Computed values

| formula | symmetry | theory | electrons per atom (filled shells, O 2p) | band centre from the valence band top (filled shells, O 2p) [eV] |
|---|---|---|---|---|
| CoAs2O6 | P-31m | r2SCAN+U | 5.0 | -3.25 |